DFT results

MgZn2Te3 (P3m1), +1.6% (11-20) biaxial strain, out-of-plane dimension fixed; r²SCAN; E(ε) − E(0): 4.803 meV/atom; mean in-plane stress (negative in compression): 1.598 GPa
ordered Cd0.8Hg0.2S0.4Te0.6 (Cm), +2% (100) biaxial strain, out-of-plane dimension fixed; MACE-MPA-0 (machine-learned potential); E(ε) − E(0): 6.766 meV/atom; mean in-plane stress (negative in compression): 1.601 GPa
PbGeO3 (Cm), +1% strain applied along the [100] axis; LDA; E(ε) − E(0): 0.032 meV/atom; tension-positive uniaxial stress: 0.436 GPa
ordered Ga0.5Al0.5P0.25Sb0.75 (Pm), (001) in-plane biaxial strain of +1.5%; GGA-PBEsol; E(ε) − E(0): 4.220 meV/atom; mean in-plane stress (negative in compression): 1.680 GPa
Ni3Sb2PCl (C2), -3% strain applied along the [001] axis; SevenNet-l3i5 (machine-learned potential); E(ε) − E(0): 3.563 meV/atom; tension-positive uniaxial stress: -2.294 GPa
rock-salt AlN, (110) in-plane biaxial strain of -1.5%; MEAM (force field); E(ε) − E(0): 8.552 meV/atom; mean in-plane stress (negative in compression): -11.10 GPa
cubic double perovskite Cs2InSbBr6, (111) in-plane biaxial strain of -3%; r²SCAN; E(ε) − E(0): 4.367 meV/atom; mean in-plane stress (negative in compression): -0.585 GPa
2H-CuGaO2 (P63/mmc), -0.5% biaxial strain in the (0001) plane; GGA-PBE; E(ε) − E(0): 0.580 meV/atom; mean in-plane stress (negative in compression): -1.335 GPa
tetragonal WSi2 (I4/mmm), -1% uniaxial strain along [100]; MACE-MPA-0 (machine-learned potential); E(ε) − E(0): 1.863 meV/atom; tension-positive uniaxial stress: -4.390 GPa
KNbO3 (Pm-3m), +2.4% strain applied along the [111] axis; r²SCAN; E(ε) − E(0): 5.567 meV/atom; tension-positive uniaxial stress: 6.120 GPa
GaAlO3 (Cm), (100) in-plane biaxial strain of -2.25%; PET-OMat-S+D3(BJ) (machine-learned potential); E(ε) − E(0): 9.245 meV/atom; mean in-plane stress (negative in compression): -6.642 GPa
InGa2AlP4 (Amm2), -3% biaxial strain in the (100) plane; GGA-PBEsol; E(ε) − E(0): 20.54 meV/atom; mean in-plane stress (negative in compression): -5.110 GPa